Within PBEsol, a slab model of the (001) surface of Mo-Pt compound MoPt2 (about 12 Å thick) is found to have an a of 2.743 angstrom, a unit-cell edge length b of 3.934 angstrom, an average nearest-neighbour interatomic distance of 2.695 angstrom and an out-of-plane distance between the outermost atoms of 10.84 angstrom.
A substitutional F impurity at the O site (next to 1 Ta) in YScTa2O8 (yttrium scandium tantalum oxide) (P2) (1 in 16) was studied in PBE, where its a equals 4.959 angstrom, its unit-cell edge length b equals 5.763 angstrom, its cell parameter along the c axis equals 5.321 angstrom, its average distance from the dopant atom to the nearest neighboring atom equals 2.206 angstrom and its atomic volume change ΔΩ/Ω0 equals 0.927 %.
Within PBE, a substitutional Se impurity at the P site in Ti2NP (R-3m) (25% Se) is found to have an a of 3.200 angstrom, a cell parameter along the c axis of 17.08 angstrom, an average bond length at the dopant site (6 nearest neighbors) of 2.597 angstrom and an atomic volume change ΔΩ/Ω0 of 1.984 %.
A substitutional Ga impurity at the Zn site (site 4 of 5) in ordered ZnS0.6Se0.4 (R3m) (6.67% Ga) was studied in r2SCAN, where its a equals 3.890 angstrom, its cell parameter along the c axis equals 48.28 angstrom, its average bond length at the dopant site (4 nearest neighbors) equals 2.522 angstrom and its atomic volume change ΔΩ/Ω0 equals 1.421 %.
A substitutional Pb impurity at the Ti site (site 1 of 3) in HfTi5N6 (hafnium titanium nitride) (P-1) (1 in 15) was studied in r2SCAN, where its a equals 3.081 angstrom, its unit-cell edge length b equals 6.148 angstrom, its cell parameter along the c axis equals 6.886 angstrom, its average bond length at the dopant site (6 nearest neighbors) equals 2.351 angstrom and its atomic volume change ΔΩ/Ω0 equals 4.075 %.
Within PBE, a substitutional Cd impurity at the Pd site (site 1 of 3) in Pd-Ni compound Pd5Ni (P-3m1) (1 in 20) is found to have an a of 2.776 angstrom, a cell parameter along the c axis of 13.37 angstrom, an average bond length at the dopant site (12 nearest neighbors) of 2.811 angstrom and an atomic volume change ΔΩ/Ω0 of 1.011 %.
MgZnCl4 (C2/m) was studied in PBE+D3(BJ), where its a equals 11.87 angstrom, its unit-cell edge length b equals 3.584 angstrom, its cell parameter along the c axis equals 6.199 angstrom and its angle between the a and c axes of the conventional cell equals 100.0 °.
Within PBEsol, a slab model of the (110) surface of tantalum monocarbide (about 8 Å thick) is found to have an a of 3.140 angstrom, a unit-cell edge length b of 4.440 angstrom, an average nearest-neighbour interatomic distance of 2.140 angstrom and an out-of-plane distance between the outermost atoms of 6.301 angstrom.